{"formula": "rhombohedral Cd4ZnTe5", "sg": "R3m", "xc": "r2SCAN and r2SCAN+rVV10", "electronic permittivity": 7.61, "ionic permittivity": 3.00, "refractive index": 2.76, "birefringence": 0.008, "reflectance below the gap": 0.219, "electronic polarisability [Å³ per formula unit]": 54.7}
{"formula": "Rb2Na2IrO4", "sg": "P21/c", "xc": "HSE06", "electronic permittivity": 3.34, "refractive index": 1.83, "birefringence": 0.137, "reflectance below the gap": 0.085, "electronic polarisability [Å³ per formula unit]": 15.9}
{"formula": "cubic TlCoF3", "sg": "Pm-3m", "xc": "r2SCAN+U and HSE06", "electronic permittivity": 3.18, "ionic permittivity": 12.0, "refractive index": 1.78, "birefringence": 0.000, "reflectance below the gap": 0.079, "electronic polarisability [Å³ per formula unit]": 7.11}
{"formula": "rhombohedral NaInS2", "sg": "R-3m", "xc": "r2SCAN", "electronic permittivity": 5.34, "ionic permittivity": 8.42, "refractive index": 2.31, "birefringence": 0.323, "reflectance below the gap": 0.157, "electronic polarisability [Å³ per formula unit]": 11.9}
{"formula": "Bi3AlO6", "sg": "Cmc21", "xc": "HSE06", "electronic permittivity": 5.24, "refractive index": 2.29, "birefringence": 0.040, "reflectance below the gap": 0.154, "electronic polarisability [Å³ per formula unit]": 20.9}
{"formula": "Na3In(PO4)2", "sg": "C2/m", "xc": "HSE06", "electronic permittivity": 2.58, "refractive index": 1.61, "birefringence": 0.047, "reflectance below the gap": 0.054, "electronic polarisability [Å³ per formula unit]": 13.6}
{"formula": "arsenopyrite-type RuSbS", "xc": "r2SCAN", "electronic permittivity": 18.3, "ionic permittivity": 8.49, "refractive index": 4.28, "birefringence": 0.154, "reflectance below the gap": 0.386, "electronic polarisability [Å³ per formula unit]": 11.3}
{"formula": "GdCuO3", "sg": "R-3c", "xc": "HSE06", "electronic permittivity": 9.44, "refractive index": 3.07, "birefringence": 0.186, "reflectance below the gap": 0.259, "electronic polarisability [Å³ per formula unit]": 9.54}
{"formula": "monoclinic lutetium niobate", "sg": "P2/c", "xc": "r2SCAN", "electronic permittivity": 4.69, "ionic permittivity": 13.0, "refractive index": 2.17, "birefringence": 0.076, "reflectance below the gap": 0.136, "electronic polarisability [Å³ per formula unit]": 9.31}
{"formula": "rhombohedral Rb3Sc(OH)6", "sg": "R-3c", "xc": "r2SCAN", "remark": "has imaginary modes", "electronic permittivity": 2.50, "refractive index": 1.58, "birefringence": 0.022, "reflectance below the gap": 0.051, "electronic polarisability [Å³ per formula unit]": 17.0, "highest polar longitudinal frequency [cm-1]": 3808}
{"formula": "orthorhombic BiInS3", "sg": "Ama2", "xc": "HSE06", "electronic permittivity": 7.73, "refractive index": 2.78, "birefringence": 0.537, "reflectance below the gap": 0.222, "electronic polarisability [Å³ per formula unit]": 20.8}
{"formula": "orthorhombic Sc3AlO6", "sg": "Cmc21", "xc": "r2SCAN", "electronic permittivity": 4.18, "ionic permittivity": 12.2, "refractive index": 2.04, "birefringence": 0.032, "reflectance below the gap": 0.118, "electronic polarisability [Å³ per formula unit]": 13.3}
{"formula": "monoclinic Tm(SeO3)F", "sg": "P21/c", "xc": "r2SCAN", "electronic permittivity": 3.42, "ionic permittivity": 7.12, "refractive index": 1.85, "birefringence": 0.147, "reflectance below the gap": 0.089, "electronic polarisability [Å³ per formula unit]": 8.27}
{"formula": "tetragonal Hf2TiPd4Sb4", "sg": "I-42m", "xc": "r2SCAN", "electronic permittivity": 18.1, "ionic permittivity": 3.13, "refractive index": 4.25, "birefringence": 0.099, "reflectance below the gap": 0.383, "electronic polarisability [Å³ per formula unit]": 49.4}
{"formula": "orthorhombic Na3AlP2", "sg": "Ibam", "xc": "HSE06", "electronic permittivity": 5.64, "refractive index": 2.38, "birefringence": 0.198, "reflectance below the gap": 0.166, "electronic polarisability [Å³ per formula unit]": 19.4}
{"formula": "triclinic KNp(SO4)2", "sg": "P-1", "xc": "r2SCAN and HSE06", "electronic permittivity": 2.81, "ionic permittivity": 5.75, "refractive index": 1.68, "birefringence": 0.070, "reflectance below the gap": 0.064, "electronic polarisability [Å³ per formula unit]": 14.3}
{"formula": "VFe4AlSi2", "sg": "R-3m", "xc": "r2SCAN", "electronic permittivity": 29.3, "ionic permittivity": 25.8, "refractive index": 5.42, "birefringence": 0.066, "reflectance below the gap": 0.474, "electronic polarisability [Å³ per formula unit]": 18.4}
{"formula": "monoclinic NaMn3(HPO4)2(PO4)", "sg": "C2/c", "xc": "HSE06", "electronic permittivity": 2.77, "refractive index": 1.66, "birefringence": 0.041, "reflectance below the gap": 0.062, "electronic polarisability [Å³ per formula unit]": 20.3}
{"formula": "monoclinic Ba3NF3", "sg": "P21/m", "xc": "HSE06", "electronic permittivity": 3.34, "refractive index": 1.83, "birefringence": 0.144, "reflectance below the gap": 0.085, "electronic polarisability [Å³ per formula unit]": 16.7}
{"formula": "orthorhombic C13H9MnNO5", "sg": "Imma", "xc": "r2SCAN+rVV10 and HSE06", "remark": "has imaginary modes", "electronic permittivity": 2.71, "ionic permittivity": 1.27, "refractive index": 1.65, "birefringence": 0.154, "reflectance below the gap": 0.060, "electronic polarisability [Å³ per formula unit]": 28.0}
{"formula": "GaPSe2S2", "sg": "P1", "xc": "r2SCAN and r2SCAN+rVV10", "electronic permittivity": 6.01, "ionic permittivity": 2.71, "refractive index": 2.45, "birefringence": 0.109, "reflectance below the gap": 0.177, "electronic polarisability [Å³ per formula unit]": 21.5}
{"formula": "monoclinic YWN3", "sg": "C2/c", "xc": "r2SCAN", "electronic permittivity": 6.47, "ionic permittivity": 8.45, "refractive index": 2.54, "birefringence": 0.168, "reflectance below the gap": 0.190, "electronic polarisability [Å³ per formula unit]": 11.7}
{"formula": "monoclinic Bi7O5F11", "sg": "C2", "xc": "HSE06", "electronic permittivity": 3.78, "refractive index": 1.94, "birefringence": 0.137, "reflectance below the gap": 0.103, "electronic polarisability [Å³ per formula unit]": 39.3}
{"formula": "Sr3P4", "sg": "Fdd2", "xc": "HSE06", "electronic permittivity": 7.81, "refractive index": 2.80, "birefringence": 0.358, "reflectance below the gap": 0.224, "electronic polarisability [Å³ per formula unit]": 29.9}